Calculated properties

[PET-MAD-S 1.6 (machine-learned potential)] In5BN3P3 (space group P3m1): E_form = -0.06 eV atom⁻¹
[r2SCAN+SOC] Pd2Ag7 (space group P-31m) (remark: doubtful: it includes the strain energy of another functional's geometry): E_form = -0.05 eV atom⁻¹
[DFT-r2SCAN] MgFe4Sn6 (space group I-42m): E_form = 0.15 eV atom⁻¹
[DFT-HSE06] Ir4Bi4TeS3 (space group R3): E_form = -0.37 eV atom⁻¹